m-zirconium dioxide, La substituting for Zr (LaZr), charge 0, spin 1/2, about C1 symmetry, nucleus: Zr with 7 O at 2.03 to 2.33 Å, 3.93 Å from the atom with the most spin; DD-PBE0 on HSE06 geometries (remark: a lower, rearranged state exists; the isotropic part is numerically unsure by about 3 MHz; the isotropic part lacks core polarization); isotropic hyperfine parameter a for zirconium-91 -6.05 MHz